DFT results

With r²SCAN+rVV10, we obtain for In2GaSnSe6 (C2/c) a Bader partial charge averaged over In sites of 1.18 e, a Bader partial charge averaged over Ga sites of 1.05 e, a Bader partial charge averaged over Sn sites of 1.09 e and a Bader partial charge averaged over Se sites of -0.75 e. With DFT-r2SCAN, we obtain for GaIn2Ca2 (#12) a Bader partial charge averaged over Ca sites of 1.35 e, a Bader partial charge averaged over In sites of -0.93 e and a Bader partial charge averaged over Ga sites of -0.85 e. Calculations on RhNi6Fe5 (#65) with DFT-r2SCAN yield a Bader partial charge averaged over Fe sites of 0.39 e, a Bader partial charge averaged over Ni sites of -0.24 e and a Bader partial charge averaged over Rh sites of -0.51 e. With DFT-r2SCAN, we obtain for Mn2CaAs2 (#139) a Bader partial charge averaged over Ca sites of 1.50 e, a Bader partial charge averaged over Mn sites of 0.72 e and a Bader partial charge averaged over As sites of -1.47 e.